Simulation summary

Crystal & Case & Method & Result \\
\hline
first intermediate formed when water, aided by HF, cleaves the Si-N bond of the silicon nitride model cluster SiF$_3$-NHSiH$_3$ in aqueous solution & 3 further explicit waters, etchant at 1 mol/L, associative path; at this point: adduct & ωB97M-V/SMD//B3LYP-D4 & Si–N(leaving group) Wiberg bond index 0.75; IAO atomic charge at the Si centre 1.98 e; intrinsic atomic orbital (IAO) charge of the departing nitrogen -1.19 e; Si–O Wiberg index for the newly created bond 0.54 \\
second transition structure in the reaction where H$_3$PO$_4$ cleaves the Si–N bond of Si(NH$_2$)$_2$F–NHSiH$_3$ (a molecular model of silicon nitride) in water & 3 further explicit waters, etchant at 1 mol/L, associative path; at this point: 2 H transfers & ωB97M-V/SMD//B3LYP-D4 & Si–N(leaving group) Wiberg bond index 0.80; IAO atomic charge at the Si centre 1.82 e; intrinsic atomic orbital (IAO) charge of the departing nitrogen -1.18 e \\
TS2 of aqueous Si-N scission by HF$_2$⁻ (silicon nitride modeled as the cluster Si(NHSiH$_3$)$_2$F-NHSiH$_3$) & 3 further explicit waters, etchant at 1 mol/L, associative path; at this point: 2 H transfers & ωB97M-V/SMD//B3LYP-D4 & Si–N(leaving group) Wiberg bond index 0.60; IAO atomic charge at the Si centre 1.82 e; intrinsic atomic orbital (IAO) charge of the departing nitrogen -1.06 e \\
intermediate 1 for Si-N cleavage of Si(OH)$_2$F-NHSiH$_3$ (Si3N4 cluster model) by H$_3$PO$_4$ in aqueous solution & 3 further explicit waters, etchant at 1 mol/L, associative path; at this point: adduct & ωB97M-V/SMD//B3LYP-D4 & Si–N(leaving group) Wiberg bond index 0.73; IAO atomic charge at the Si centre 1.88 e; intrinsic atomic orbital (IAO) charge of the departing nitrogen -1.18 e \\
second transition structure in the reaction where H$_3$PO$_4$ cleaves the Si–N bond of Si(NHSiH$_3$)$_2$(NH$_2$)–NH$_2$ (a molecular model of silicon nitride) in water & 3 further explicit waters, etchant at 1 mol/L, associative path; at this point: Si-N breaks & ωB97M-V/SMD//B3LYP-D4 & Si–N(leaving group) Wiberg bond index 0.12; IAO atomic charge at the Si centre 1.80 e; intrinsic atomic orbital (IAO) charge of the departing nitrogen -0.86 e \\
the intermediate in the aqueous cleavage of the Si-N bond of Si(OH)3-NH2 (a cluster model of silicon nitride) by H3PO4 & 3 further explicit waters, etchant at 1 mol/L, associative path; at this point: adduct & ωB97M-V/SMD//B3LYP-D4 & Si–N(leaving group) Wiberg bond index 0.42; IAO atomic charge at the Si centre 1.86 e; intrinsic atomic orbital (IAO) charge of the departing nitrogen -0.77 e \\
fourth intermediate in the aqueous cleavage of the Si-N bond of Si(NH2)2F-NHSiH3 (a cluster model of silicon nitride) by H3PO4 & 4 further explicit waters, etchant at 1 mol/L, associative path; at this point: adduct & ωB97M-V/SMD//B3LYP-D4 & Si–N(leaving group) Wiberg bond index 0.63; IAO atomic charge at the Si centre 1.79 e; intrinsic atomic orbital (IAO) charge of the departing nitrogen -1.16 e \\
fifth transition state in the aqueous cleavage of the Si-N bond of Si(NH2)3-NHSi(CH3)3 (a cluster model of SiCN) by HF with H3O⁺ & 3 further explicit waters, etchant at 1 mol/L, its parts already together, associative path; at this point: H transfer & ωB97M-V/SMD//B3LYP-D4 & Si–N(leaving group) Wiberg bond index 0.50; IAO atomic charge at the Si centre 1.77 e; intrinsic atomic orbital (IAO) charge of the departing nitrogen -0.93 e \\
the intermediate in the aqueous cleavage of the Si-N bond of Si(OH)3-NHSiH3 (a cluster model of silicon nitride) by HF with acetic acid & 3 further explicit waters, etchant at 1 mol/L, its parts already together, associative path; at this point: adduct & ωB97M-V/SMD//B3LYP-D4 & Si–N(leaving group) Wiberg bond index 0.42; IAO atomic charge at the Si centre 1.89 e; intrinsic atomic orbital (IAO) charge of the departing nitrogen -0.95 e; Si–F Wiberg index for the newly created bond 0.50 \\
fifth intermediate in the aqueous cleavage of the Si-N bond of Si(NHSiH3)2F-NHSiH3 (a cluster model of silicon nitride) by HF with H3O⁺ & 3 further explicit waters, etchant at 1 mol/L, its parts already together, associative path; at this point: adduct & ωB97M-V/SMD//B3LYP-D4 & Si–N(leaving group) Wiberg bond index 0.66; IAO atomic charge at the Si centre 1.83 e; intrinsic atomic orbital (IAO) charge of the departing nitrogen -1.19 e; Si–O Wiberg index for the newly created bond 0.53 \\
first transition state in the aqueous cleavage of the Si-N bond of Si(OH)3-NH2 (a cluster model of silicon nitride) by water (helped by ethylenediamine) & 3 further explicit waters, etchant at 1 mol/L, associative path; at this point: Si-O forms and H transfer & ωB97M-V/SMD//B3LYP-D4 & Si–N(leaving group) Wiberg bond index 0.45; IAO atomic charge at the Si centre 1.83 e; intrinsic atomic orbital (IAO) charge of the departing nitrogen -0.77 e; Wiberg bond order of the Si–O bond being formed 0.23 \\
third intermediate in the aqueous cleavage of the Si-N bond of Si(NH2)3-NHSi(NH2)3 (a cluster model of silicon nitride) by HF & 3 further explicit waters, etchant at 1 mol/L, associative path; at this point: adduct & ωB97M-V/SMD//B3LYP-D4 & Si–N(leaving group) Wiberg bond index 0.35; IAO atomic charge at the Si centre 1.77 e; intrinsic atomic orbital (IAO) charge of the departing nitrogen -0.95 e; Si–F Wiberg index for the newly created bond 0.49 \\
second intermediate in the aqueous cleavage of the Si-N bond of Si(NH2)2-NH in the ring Si(NH2)2NH(SiH2NH)2 (a cluster model of silicon nitride) by OH⁻ & 3 further explicit waters, etchant at 1 mol/L, associative path; at this point: adduct & ωB97M-V/SMD//B3LYP-D4 & Si–N(leaving group) Wiberg bond index 0.63; IAO atomic charge at the Si centre 1.71 e; intrinsic atomic orbital (IAO) charge of the departing nitrogen -1.19 e; Si–O Wiberg index for the newly created bond 0.74 \\
the first intermediate in the aqueous cleavage of the Si-N bond of Si(OH)3-NH2 (a cluster model of silicon nitride) by water (helped by ethylenediamine) & 3 further explicit waters, etchant at 1 mol/L, associative path; at this point: adduct & ωB97M-V/SMD//B3LYP-D4 & Si–N(leaving group) Wiberg bond index 0.37; IAO atomic charge at the Si centre 1.82 e; intrinsic atomic orbital (IAO) charge of the departing nitrogen -0.76 e \\
second intermediate in the aqueous cleavage of the Si-N bond of SiF3-NHSiH3 (a cluster model of silicon nitride) by water (helped by F⁻) & 3 further explicit waters, etchant at 1 mol/L, associative path; at this point: adduct & ωB97M-V/SMD//B3LYP-D4 & Si–N(leaving group) Wiberg bond index 0.61; IAO atomic charge at the Si centre 1.94 e; intrinsic atomic orbital (IAO) charge of the departing nitrogen -1.17 e; Si–O Wiberg index for the newly created bond 0.38 \\
first intermediate in the aqueous cleavage of the Si-N bond of Si(NH2)2-NH in the ring Si(NH2)2NH(SiH2NH) (a cluster model of silicon nitride) by F⁻ & 3 further explicit waters, etchant at 1 mol/L, associative path; at this point: adduct & ωB97M-V/SMD//B3LYP-D4 & Si–N(leaving group) Wiberg bond index 0.52; IAO atomic charge at the Si centre 1.75 e; intrinsic atomic orbital (IAO) charge of the departing nitrogen -1.19 e; Si–F Wiberg index for the newly created bond 0.45 \\
fourth transition state in the aqueous cleavage of the Si-N bond of SiF3-NHSiH3 (a cluster model of silicon nitride) by water (helped by H2SO4) & 3 further explicit waters, etchant at 1 mol/L, its parts already together, associative path; at this point: 2 H transfers & ωB97M-V/SMD//B3LYP-D4 & Si–N(leaving group) Wiberg bond index 0.45; IAO atomic charge at the Si centre 1.95 e; intrinsic atomic orbital (IAO) charge of the departing nitrogen -0.93 e \\
second transition state in the aqueous cleavage of the Si-N bond of Si(NH2)3-NH2 (a cluster model of silicon nitride) by acetic acid & 3 further explicit waters, etchant at 1 mol/L, associative path; at this point: Si-N breaks & ωB97M-V/SMD//B3LYP-D4 & Si–N(leaving group) Wiberg bond index 0.12; IAO atomic charge at the Si centre 1.76 e; intrinsic atomic orbital (IAO) charge of the departing nitrogen -0.84 e \\
second transition state of water attack on the SiCN model cluster Si(NH$_2$)$_3$-NHSi(CH$_3$)$_3$ in aqueous solution (Si–N cleavage pathway) & 3 further explicit waters, in pure water, associative path; at this point: H transfer & ωB97M-V/SMD//B3LYP-D4 & Si–N(leaving group) Wiberg bond index 0.58; IAO atomic charge at the Si centre 1.73 e; intrinsic atomic orbital (IAO) charge of the departing nitrogen -1.01 e \\
third transition state for Si–N bond cleavage by aqueous HCl in the silicon nitride cluster model Si(NH$_2$)$_2$(OH)-NHSiH$_3$ & 3 further explicit waters, etchant at 1 mol/L, its parts already together, associative path; at this point: Si-Cl forms & ωB97M-V/SMD//B3LYP-D4 & Si–N(leaving group) Wiberg bond index 0.41; IAO atomic charge at the Si centre 1.71 e; intrinsic atomic orbital (IAO) charge of the departing nitrogen -0.93 e; Wiberg bond order of the Si–Cl bond being formed 0.26 \\
third transition state in the aqueous cleavage of the Si-N bond of Si(NH2)2F-NHSiH3 (a cluster model of silicon nitride) by OH⁻ with N(CH3)4⁺ & 3 further explicit waters, etchant at 1 mol/L, its parts already together, associative path; at this point: Si-N breaks & ωB97M-V/SMD//B3LYP-D4 & Si–N(leaving group) Wiberg bond index 0.20; IAO atomic charge at the Si centre 1.82 e; intrinsic atomic orbital (IAO) charge of the departing nitrogen -0.97 e \\
the sixth transition state in the aqueous cleavage of the Si-N bond of Si(NH2)3-NHSiH3 (a cluster model of silicon nitride) by water (helped by NH4⁺) & 3 further explicit waters, etchant at 1 mol/L, associative path; at this point: Si-N breaks & ωB97M-V/SMD//B3LYP-D4 & Si–N(leaving group) Wiberg bond index 0.18; IAO atomic charge at the Si centre 1.74 e; intrinsic atomic orbital (IAO) charge of the departing nitrogen -0.98 e \\
fourth intermediate in the aqueous cleavage of the Si-N bond of Si(NH2)3-NHSiH3 (a cluster model of silicon nitride) by H3PO4 with H3O⁺ & 3 further explicit waters, etchant at 1 mol/L, its parts already together, associative path; at this point: adduct & ωB97M-V/SMD//B3LYP-D4 & Si–N(leaving group) Wiberg bond index 0.63; IAO atomic charge at the Si centre 1.71 e; intrinsic atomic orbital (IAO) charge of the departing nitrogen -1.13 e \\
second intermediate in the aqueous cleavage of the Si-N bond of SiF3-N(SiH3)2 (a cluster model of silicon nitride) by HO2⁻ (keeping its O-O bond) & 3 further explicit waters, etchant at 1 mol/L, associative path; at this point: adduct & ωB97M-V/SMD//B3LYP-D4 & Si–N(leaving group) Wiberg bond index 0.61; IAO atomic charge at the Si centre 1.89 e; intrinsic atomic orbital (IAO) charge of the departing nitrogen -1.33 e \\